Simulation summary

We ran RPBE on As1 In1 (F-43m) (fully relaxed (001)[100] shear deformation) and found that its true shear stress at a shear strain of 1.4% is 0.45 GPa, its true shear stress at a shear strain of 3.5% is 1.12 GPa, its true shear stress at a shear strain of 7% is 2.23 GPa, its true shear stress at a shear strain of 10.5% is 3.31 GPa, its true shear stress at a shear strain of 14% is 4.33 GPa and its true shear stress at a shear strain of 17.5% is 5.24 GPa.
When interstitial nitrogen (Nᵢ) diffusion in B2 Ti1 (P6/mmm) (along [001], the fastest diffusion direction) is calculated with RPBE + harmonic transition-state theory on rescaled r2SCAN geometries and vibrations (remark: not checked against measurements; one hop wasn't confirmed by a DFT saddle, so a barrier may be higher; most of the impurity would be trapped at vacancies, so a measured diffusivity would be lower; reaching this path from the most stable site may cost more), the log₁₀ D (D in m²/s) at 100 °C is -11.7, the log₁₀ D (D in m²/s) at 400 °C is -9.7, the log₁₀ D (D in m²/s) at 800 °C is -8.8, the diffusion Ea (local Arrhenius slope, 400 °C) is 0.32 eV and the log10 of the diffusion pre-exponential factor D0 (m²/s) at 400 °C is -7.4.
When one He atom in borosilicate glass with a 4:15 molar ratio of boron to silicon (model composition Si₃₀B₈O₇₂) (lowest-energy solute site in one amorphous cell, centred 3.09 Å from the nearest atom of the solute-free host, minimum solute–host separation r(He–O) = 3.10 Å) is calculated with PBE0-D3(BJ) on r2SCAN+rVV10 geometries (remark: not checked against measurements; the glass is a bond-switching model), the binding energy of the dissolved species in the host (free gas as zero, negative if bound) is -0.05 eV.
When a Si atom (in a molecule with no bond to the surface; bonded to H and 3 N) of intact adsorbed SiH(NMe2)3 on trimethylsilylated α-cristobalite SiO₂(101) (2.4 OSiMe3/nm², 2.4 OH/nm²) (surface coverage 0.61 nm⁻²) is calculated with r2SCAN+rVV10 (remark: one of several forms of this termination), the d(Si–H) is 1.48 Å, the length of the shortest silicon–nitrogen bond is 1.70 Å, the length of the longest silicon–nitrogen bond is 1.76 Å and the perpendicular height above the outermost heavy atom of the adsorbate-free substrate is 0.4 Å.
When CF₃C(O)CC(CF)O on Al/Cu-terminated θ-CuAl₂(101) is calculated with rev-vdW-DF2, the net adsorbate charge (Bader partitioning of the electron density) is -3.05 e, the adsorption-induced work function change at a coverage of one adsorbate per 1.88 nm² is 0.46 eV and the largest harmonic frequency of the adsorbed species is 1481 cm-1.
We ran ωB97M-V/SMD//B3LYP-D4 on the aqueous cleavage of the Si-C bond of Si(OH)3-CH3 (a cluster model of a low-k organosilicate) by F⁻ (1 further explicit water, etchant at 1 mol/L, associative path) (remark: this method missed its lab check; with so few waters the separated reactants lie too high, so the etchant seems too reactive) and found that its ΔE_elec of the reactant complex vs. separated reactants is -58.9 kJ mol⁻¹, its ΔE‡_el (separated reactants → TS1, Si-F bond formation) is -34.0 kJ mol⁻¹, its E_elec rel. to isolated reactants (INT, adduct) is -42.2 kJ mol⁻¹, its E_elec of transition state TS2 (Si–C cleavage with 2-fold H transfer) relative to the sum of the isolated reactant energies is 78.3 kJ mol⁻¹ and its electronic energy of the post-reactive complex measured from the reactants at infinite separation is -142.9 kJ mol⁻¹.
When the surface reaction CH₃CH₂O_ads → CH₃CHO_ads + H_ads on single-crystal Pt(111) is calculated with r2SCAN+rVV10//rev-vdW-DF2 (remark: the same calculation in rev-vdW-DF2 missed its lab check), the intrinsic activation energy of the surface step, from the adsorbed reactant is 0.30 eV.
We ran CCSD(T)//ωB97X-D3(BJ) on the process FeH(CO)₃(g) + e⁻ → Fe(CO)₃(g) + H⁺(g) + 2e⁻ (remark: not checked against measurements; some of this molecule's thresholds have a large triples correction; spin-contaminated) and found that its thermochemical reaction threshold ΔE(0 K) is 16.31 eV.
When the oxygen-sulfur pair (OC–SC) in 4H-SiC (P6₃mc) (4H polytype, charge +1, spin 1/2, on the hexagonal site of C and the hexagonal site of C, about C1 symmetry, nucleus: S with 4 Si at 2.15 to 2.48 Å, part of the defect, 3.61 Å from the atom with the most spin) is calculated with DD-PBE0 on HSE06 geometries (remark: probably depends on the cell's size; sensitive to the k-mesh), the e²Qq/h of ³³S is 8.54 MHz and the integrated spin magnetization in the atom's Voronoi volume is 0.028 electrons.
When a ferroelectric o-phase (Pca21) Hf₀.₅Zr₀.₅O₂ (001) layer between two grounded W (110) contacts (t = 8 cation layers, ordered alloy, bcc W strained to film, monodomain, abrupt interfaces, P = 0 for cubic fluorite, +1/2 H per outermost cation at top interface, P up (toward top)) is calculated with PBEsol on r2SCAN+rVV10 geometries (remark: not checked against measurements), the Φn(top interface) − Φn(stoichiometric top interface) is -0.14 eV.
When tungsten on the aluminum site (WAl) in wurtzite AlN (P6₃mc) (charge -1, spin 2, about Cs symmetry, nucleus: Al with 4 N at 1.85 to 1.91 Å, 3.07 Å from the atom with the most spin) is calculated with r2SCAN on HSE06 geometries (remark: sensitive to the k-mesh; the isotropic part lacks core polarization), the ²⁷Al isotropic hyperfine coupling constant is 8.91 MHz and the ²⁷Al dipolar hyperfine coupling b (A∥ = a_iso + 2b) is 0.79 MHz.
When the scandium-vacancy pair (ScMg–VMg) in rock-salt MgO (lowest formation energy configuration for each q) is calculated with DFT-HSE06 (remark: the supercell may bias an open shell's anisotropy; not checked against measurements), the formation energy change ΔE_form at the VBM for defect charge +1 and a -1.5% hydrostatic change in cell volume is 82 meV, the formation energy change ΔE_form at the VBM for defect charge +1 and a +1.5% hydrostatic change in cell volume is -85 meV, the change in defect formation energy at -2% biaxial strain in the (001) plane, most favorable orientation, charge state +1, Fermi level at the VBM is 173 meV, the change in defect formation energy at +2% biaxial strain in the (001) plane, most favorable orientation, charge state +1, Fermi level at the VBM is -139 meV, the E_form(ε = -1%) − E_form(ε = 0), uniaxial σ ∥ [110], q = +1, EF = EV, lowest-energy orientation is 50 meV and the E_form(ε = +1%) − E_form(ε = 0), uniaxial σ ∥ [110], q = +1, EF = EV, lowest-energy orientation is 0 meV.
We ran PBEsol on r2SCAN geometries on amorphous La₂Hf₂O₇ with one added Ir atom (lowest-energy site per supercell, averaged over supercells) (remark: not checked against measurements; a learned potential made the glass) and found that its transition level ε(+3/+2) measured from the VBM is 0.87 eV, its transition level ε(+2/+1) measured from the VBM is 1.21 eV and its transition level ε(+1/−1) measured from the VBM is 2.09 eV.
We ran ωB97M-V/SMD//B3LYP-D4 on the first transition state in the aqueous cleavage of the B-O bond of B(OH)2-OSi(OH)3 (a cluster model of borosilicate glass) by H3PO4 (no further explicit waters, etchant at 1 mol/L, associative path; at this point: B-O forms and H transfer) and found that its B–O(leaving group) Wiberg bond index is 0.63, its intrinsic atomic orbital partial charge on the central boron atom is 0.89 e, its q_IAO(leaving O) is -0.82 e and its Wiberg bond order (WBO) of the forming boron–oxygen bond is 0.63.
When B1 Mo1 (I4₁/amd) ((110) surface orientation, [1-10] transport direction, no grain boundaries, purely diffuse surface scattering) is calculated with r2SCAN + a Boltzmann size-effect model (remark: not checked against measurements; its bulk resistivity comes from a calculation that missed its lab check), the square-wire resistivity at 295 K and 5 nm linewidth is 26.1 μΩ·cm, the square-wire resistivity at 295 K and 10 nm linewidth is 19.0 μΩ·cm and the square-wire resistivity at 295 K and 20 nm linewidth is 15.4 μΩ·cm.
We ran RPBE//rev-vdW-DF2 on the reaction SiH3CH3* → CH3* + SiH3* on Co/Si-terminated CoSi(100) precovered with 1.9 (EtCp) per nm² (cell cross-section 1.56 nm^2) (remark: not checked against measurements; it may split as it lands) and found that its energy change of the surface reaction, each species adsorbed on its own is -0.04 eV.